Calculated properties

Crystal & Case & Functional & Remark & E − 0.25 E(perovskite CaTiO$_{3}$) − 0.75 E(perovskite CaHfO$_{3}$) [meV per formula unit] \\
\hline
Hf-doped CaTiO$_{3}$ perovskite (6 Hf replacing Ti per 8 f.u.) & single SQS, relaxed to zero stress & r²SCAN+rVV10 & not checked against measurements & 51.7 \\